DFT results

crystal	symmetry	case	method	remark	result
Cu	Fm3̄m	vacancy-trapped boron	RPBE on rescaled r2SCAN geometries	not checked against measurements	log10 of the vacancies per host atom needed to trap half of the B (100 °C) -10.3; log10 of the vacancies per host atom needed to trap half of the B (400 °C) -6.7; log10 of the vacancies per host atom needed to trap half of the B (800 °C) -5.0
F-43m phase of SiGe with N-for-Ge substitution at 6.25% of the Ge positions (doping level 1.5×10²¹ cm⁻³)	-	non-SOC calculation, atomically ordered alloy, regular array of charge-neutral dopants, local symmetry 3m, undoped lattice constants from r2SCAN	r²SCAN	not checked against measurements; another form is close in energy, and other methods may prefer it	shift of the valence band edge on doping (aligned at the host's cores) -0.115 eV; spectral weight kept by the valence band edge 75 %; share of the valence band edge on N 3.1 %; spin splitting of the valence band edge (minority minus majority) -0.029 eV; shift of the conduction band edge on doping (aligned at the host's cores) -0.079 eV; spectral weight kept by the conduction band edge 51 %
SiO₂/Si(001) interface (model 2)	-	Si dangling bond (backed by three Si, a centre of the Pb family) near the interface, 1.2 Å into the Si from interface 2, total charge 0, reaction: Si• + H2 → Si-H + H	r2SCAN+rVV10	one path at one site in one model; the released atom ends up bonded, not free; the same calculation in HSE06 missed its lab check	forward barrier 0.45 eV; reverse barrier 0.53 eV; reaction energy (final less initial state) -0.08 eV
SiO₂(101) surface (α-cristobalite) bearing 4.9 OH/nm² as single silanols	-	reaction O-GaEt2* + H2O + H2O → O-GaEt(OH)* + C2H6 + H2O (co-reactant's ligand exchange; following O-H* + GaEt3 → O-GaEt2* + C2H6; the grafted Ga is bonded to one O and one OH of the surface), 1.63 nm² supercell	ωB97M-V//r2SCAN+rVV10	r2SCAN+rVV10 missed its lab check on barriers	activation barrier (from the adsorbed state) 1.27 eV; transition-state energy (relative to the separated reactants) -0.13 eV; reverse barrier (from the adsorbed products) 0.89 eV
F-substituted bixbyite In₂O₃(111) (initially bare, 10.1 O nm⁻² replaced, 2 F for each)	-	1.78 nm² supercell	HSE06//r2SCAN+rVV10	a rebuilt layer, which a real surface needn't reach	highest occupied level of the slab's upper half (relative to vacuum) -9.21 eV; lowest unoccupied level of the slab's upper half (relative to vacuum) -5.29 eV
defective α-AlF₃(011̄2) surface with one AlF₃ added as an ad-unit	-	ligand transfer F* + BCl3 → Cl* + BFCl2, which hands Cl to the added Al atom (originally bonded to 5 F; already with 2 Cl in place of as many F), 1.92 nm² supercell	r2SCAN+rVV10	-	zero-point correction to the activation barrier (from the adsorbed state) -0.02 eV; zero-point correction to the transition-state energy (relative to the separated reactants) 0.01 eV; zero-point correction to the adsorption energy before reaction 0.03 eV
rhenium nitride Re₃N	P6̄m2	monocrystalline with (101̄0) top facet, current flow along [1̄21̄0], zero surface specularity	r2SCAN + a Boltzmann size-effect model	not checked against measurements; its bulk resistivity comes from a calculation that missed its lab check	square-wire resistivity at 295 K (5 nm wide) 33.2 μΩ cm; square-wire resistivity at 295 K (10 nm wide) 24.8 μΩ cm; square-wire resistivity at 295 K (20 nm wide) 20.6 μΩ cm
In-Ga-Zn oxide (amorphous, 5:1:6 metal atomic ratio)	-	O atom (neighbours In at 2.09 Å (which has 5 O), In at 2.18 Å (6 O), In at 2.21 Å (5 O), Zn at 2.25 Å (4 O)), quenched structure 3 without defects, reorganized into a lower-energy form, spectrum broadened by 1 eV, energy scale aligned using the measured ZnO peak	r2SCAN with half a core hole	such values missed their lab check; a learned potential made the glass	onset of the O K-edge absorption (where the cross-section reaches 0.25 Mb) 531.14 eV; centroid of the O K-edge absorption (over 528 to 548 eV) 538.11 eV; peak energy of the O K-edge absorption (1st of 2 peaks) 533.5 eV; peak energy of the O K-edge absorption (2nd of 2 peaks) 536.8 eV
gaseous Fe(C2H4)(CO)3	-	name: tricarbonyl(ethylene)iron	ωB97M-V//ωB97X-D3(BJ)	not checked against measurements; a ground state's spin is unsure; spin-contaminated	vertical electron affinity 1.15 eV
c-BN	-	arsenic at the boron position, net charge +1, 1 unpaired e⁻, 1E20 defects/cc, free-carrier scattering omitted	PBEsol (partly with r2SCAN force constants) + T-matrix and Boltzmann transport	the same calculation in r2SCAN missed its lab check on dopants that give free carriers; the defect's scattering is probably a little low; leaves out scattering by the defect's spin or reorientation; from a small supercell, whose images affect the defect strongly	lattice thermal conductivity at 300 K (with only the defect's force-constant change) 465 W/(m K)
single gas-phase pair of neutral C and Cs atoms	-	zero of energy at infinitely separated atoms, lowest electronic state obtained	scalar-relativistic Hartree-Fock	not checked against measurements	interaction energy (1.6 Å apart) 6.752 eV; interaction energy (1.8 Å apart) 3.549 eV; interaction energy (2 Å apart) 1.245 eV; interaction energy (2.2 Å apart) -0.234 eV
gaseous Te(NMe2)2	-	name: bis(dimethylamido)tellurium	CCSD(T)//ωB97X-D3(BJ)	not checked against measurements	vertical ionization energy 7.91 eV; adiabatic ionization energy 7.15 eV; adiabatic electron affinity 0.44 eV; anion vertical detachment energy 1.48 eV